DFT results

Task: estimate the SevenNet-0 (machine-learned potential) result for Rh3Co4Ag in Pmm2 (remark: without LO-TO splitting).
Answer: top optical phonon 248 cm-1

Task: estimate the DFT (PBEsol) result for CdSeO4 in Pmn21.
Answer: energy of formation -0.9 eV/atom
As measured, CdSeO4 (phase not stated) has a formation enthalpy of -151.3 kcal/mol, or -1.094 eV/atom (298 K).

Task: estimate the rMS-RPBEl result for Sc3Mn2IrSnGe2 in Amm2.
Answer: theoretical band gap 0.0 eV

Task: estimate the PET-MAD-S 1.6 (machine-learned potential) result for Cs2RbZn12As9 in Cmmm.
Answer: lowest optical phonon at the zone centre (negative if imaginary) 50.33 cm⁻¹